Formula, Space group, Functional, Result
ZnC8O4F4·4H2O, P-1, r2SCAN+rVV10, pressure coefficient of the band gap dE_g/dP -129 meV/GPa; calculated slope of E_g versus the natural logarithm of volume 2.96 eV; calculated logarithmic volume derivative of the minimum direct bandgap 2.96 eV; B 22.9 GPa
Ag1 F5 Ge1, C2/c, r2SCAN, pressure coefficient of the band gap dE_g/dP -41.7 meV/GPa; calculated slope of E_g versus the natural logarithm of volume 1.39 eV; calculated logarithmic volume derivative of the minimum direct bandgap 0.68 eV; B 33.2 GPa
C16H20N8O8Zn, P-1, r2SCAN+rVV10, pressure coefficient of the band gap dE_g/dP -91.2 meV/GPa; calculated slope of E_g versus the natural logarithm of volume 1.42 eV; B 15.6 GPa
K4PbO4, P-1, r2SCAN, pressure coefficient of the band gap dE_g/dP 25.4 meV/GPa; calculated slope of E_g versus the natural logarithm of volume -0.88 eV; calculated logarithmic volume derivative of the minimum direct bandgap -1.00 eV; B 34.5 GPa
Cs2 F6 K1 Rh1, Fm-3m, r2SCAN, pressure coefficient of the band gap dE_g/dP 35.7 meV/GPa; calculated slope of E_g versus the natural logarithm of volume -1.45 eV; calculated logarithmic volume derivative of the minimum direct bandgap -1.45 eV; B 40.8 GPa
Ba1 F10 Sn2, C2/c, r2SCAN, pressure coefficient of the band gap dE_g/dP -10.4 meV/GPa; calculated slope of E_g versus the natural logarithm of volume 0.35 eV; calculated logarithmic volume derivative of the minimum direct bandgap 0.35 eV; B 33.4 GPa
AuIrS2, P63/mmc, r2SCAN, pressure coefficient of the band gap dE_g/dP 6.9 meV/GPa; calculated slope of E_g versus the natural logarithm of volume -0.85 eV; calculated logarithmic volume derivative of the minimum direct bandgap 0.06 eV; B 123 GPa
Mo2 O11 Se2 Sr1, P-1, r2SCAN+rVV10, pressure coefficient of the band gap dE_g/dP -94.0 meV/GPa; calculated slope of E_g versus the natural logarithm of volume 3.07 eV; calculated logarithmic volume derivative of the minimum direct bandgap 2.89 eV; B 32.7 GPa